Computed values

CuGa₂Si₂ [P6₃/mmc] | r2SCAN | ρ 4.66 g/cc | energy above the lowest-energy combination of other phases 224 meV atom⁻¹ | cohesive energy E_c 3.62 eV/atom | density of states at the Fermi energy 0.26 per eV per atom
La₂AgO₄ [I4/mmm] | HSE06 | ρ 7.03 g/cc | energy above the lowest-energy combination of other phases 57 meV atom⁻¹